{"compound": "Hf(OiPr)4 adsorbed on β-Si3N4(0001) with 6.0 F and 6.0 NH per nm²", "system": "coverage 0.67 per nm², intact", "method": "rev-vdW-DF2//r²SCAN+rVV10", "remark": "not checked against measurements; counts from the monomer, though the vapour can be largely dimers", "Ead (negative values indicate attraction to the surface) [eV]": -0.93}
{"compound": "gaseous CF3CH2CF3⁺", "system": "doublet, cation of: 1,1,1,3,3,3-hexafluoropropane", "method": "ωB97X-D3(BJ)", "shortest C–F bond length [Å]": 1.278, "longest C-F bond [Å]": 1.334, "shortest C–C bond distance [Å]": 1.526, "greatest internuclear distance between two C atoms bonded to each other [Å]": 2.032, "C–H bond length [Å]": 1.090}
{"compound": "SiHF₃⁻(g) → SiF₃(g) + H⁻(g)", "method": "ωB97M-V//ωB97X-D3(BJ)", "remark": "not checked against measurements; the ion is at best metastable", "E_diss at 0 K [eV]": 2.78}
{"compound": "cadmium sulfide (CdS)", "space_group": "P6₃mc, hexagonal", "system": "I2 stacking fault on (0001), ε∥ = +2% (biaxial, in-plane, tension positive), repeat distance 46 Å", "method": "TASK on r²SCAN geometries", "remark": "not checked against measurements", "theoretical narrowing of the energy gap Eg [eV]": 0.050, "valence band edge shift with respect to the perfect crystal [eV]": 0.013, "ΔEc relative to the perfect crystal (positive = higher in energy) [eV]": -0.037}
{"compound": "surface decomposition of CH₃CH₂CHC* to CH₃CHCHC* + H* on the Si termination of TiSi₂(111) in the C54 phase", "method": "optB88-vdW//rev-vdW-DF2", "remark": "not checked against measurements", "reaction energy relative to isolated adsorbed species, without coadsorbate interactions [eV]": 0.31}
{"compound": "gaseous GeH2F2", "system": "name: difluorogermane", "method": "r²SCAN-D4//ωB97X-D3(BJ)", "remark": "this method's mean absolute error is over its lab check's limit", "ionisation energy (vertical) [eV]": 12.31}
{"compound": "bulk LaF3", "space_group": "P-3c1", "system": "etch reaction LaF3(s) + THF(g) → LaF3(THF)(g)", "method": "rev-vdW-DF2//r²SCAN+rVV10", "remark": "only r2SCAN+rVV10 has a lab check's verdict", "overall reaction energy, normalized per atom removed [eV]": 2.96}
{"compound": "splitting of Si(OSiH₃)₂(SiH₃)-SiH₃ (a cluster standing in for silicon buried under its native oxide film) at its Si-Si bond by HF₂⁻ dissolved in water", "system": "plus 3 explicit H2O, etchant conc. 1 M, proceeding associatively", "method": "ωB97M-V/SMD//B3LYP-D4", "remark": "this method missed its lab check; B3LYP-D4 and ωB97M-V disagree, so the saddle may be misplaced", "largest free energy barrier at 25 °C measured from the reactants or any preceding minimum [kJ mol⁻¹]": 56.6, "log10 of the reaction rate per bond in 1/s from the Eyring equation at 25 °C with 1 M etchant": 2.9, "log_10 of the per-bond second-order Eyring rate constant (M⁻¹ s⁻¹) at 25 °C in the dilute limit": 2.9}
{"compound": "In in place of Li at the 180° domain wall on (11-20) in R3c LiNbO3", "system": "the Y wall, charge +2, defect at (0.25, 0.25, 0.25) of the non-polar parent's rhombohedral cell, one defect per 82 Å² of wall", "method": "PBEsol on r²SCAN+rVV10 geometries", "remark": "not checked against measurements; uncorrected for its images' field, which can attract the wall", "energy barrier for the DW to step through the point defect, easy direction of motion [eV]": 0.349, "Ea for the wall step through the defect, harder direction [eV]": 0.358, "highest overall energy barrier for domain-wall motion past the defect in the easier direction [eV]": 0.463, "largest overall uphill energy for the domain wall to get past the defect, harder of the two directions [eV]": 0.470}
{"compound": "lanthanum indium carbide (La₃InC)", "space_group": "Pm-3m, cubic", "system": "r2SCAN-relaxed structure", "method": "PBEsol + Boltzmann transport with a constant relaxation time", "remark": "the same calculation in r2SCAN missed its lab check on Hall coefficients for a constant mean free path", "normal Hall coefficient at 295 K (low field, negative for n-type conduction) [×10⁻¹⁰ m³/C]": 7.77}
{"compound": "Si", "system": "Nᵢ-Nᵢ pair, charge 0, atom: Si with 4 Si at 2.31 to 2.36 Å, 3.3 Å from the defect", "method": "r²SCAN ΔSCF", "remark": "such values missed their lab check; one k-point can split like atoms by about 0.3 eV; the frozen core may make Si's shifts 10 to 20% too large", "Si 2p core-electron binding energy shift (ΔCEBE) relative to the pristine lattice [eV]": -0.22, "initial-state contribution to the Si 2p core-level shift relative to the perfect crystal [eV]": -0.25, "ΔEB(Si 2p) due to final-state effects (vs. the pristine host) [eV]": 0.03}
{"compound": "polar orthorhombic (Pca21) Hf0.5Zr0.5O2 with Al on 6.25% of the cation sites and compensating vacancies on 1.56% of the O sites", "system": "stress-free, one quasi-random Hf15Zr15Al2O63 cell", "method": "HSE06", "remark": "not checked against measurements", "K_VRH [GPa]": 194, "shear modulus (Voigt–Reuss–Hill average) [GPa]": 90}
{"compound": "chlorine transfer from adsorbed Ta(NH₃)Cl₃ to the N-terminated ε-TaN(10-11) surface to form adsorbed Ta(NH₃)Cl₂", "method": "RPBE//rev-vdW-DF2", "energy barrier for the surface reaction from the adsorbed initial state [eV]": 0.14}
{"compound": "amorphous TiO₂ film surface with an areal OH density of 4.1/nm²", "system": "reaction butanal → butanal* (bound by its C and its O), in-plane cell area 1.46 nm²", "method": "HSE06-D3(BJ)//r²SCAN+rVV10", "remark": "not checked against measurements; one patch of a glass that a learned potential made", "energy of the adsorbed products relative to the separated reactants [eV]": -0.80}
{"compound": "Yb-doped wurtzite GaN with Yb on 25% of cation sites", "system": "stress-free, Ga₃₆Yb₁₂N₄₈ SQS supercell, one configuration", "method": "LDA", "remark": "not checked against measurements", "√(C33^D/ρ) [km/s]": 6.12}
{"compound": "non-crystalline In–Ga–Zn oxide with [In]:[Ga]:[Zn] = 1:3:6", "system": "Ga atom (neighbours O at 1.83, 1.88 and 1.94 Å; H at 1.57 Å; nearest metal Zn at 3.04 Å; 1.57 Å from the defect) at an O vacancy holding one H (charge -1; as H on metal; the missing O was bonded to 1 Ga and 3 Zn; nearest metals Zn at 1.4 Å, Zn at 1.4 Å, Zn at 1.6 Å, Zn at 3.4 Å and Zn at 3.4 Å)", "method": "r²SCAN ΔSCF", "remark": "not checked against measurements; a learned potential made the glass; metals trap two of the electrons, and in HSE06 such forms are almost never as stable as charge +1; without the cell's charged background, about 0.2 eV higher per unit of positive charge", "Ga 2p core-level shift (CLS) from the mean Ga binding energy in the pristine film [eV]": -0.26}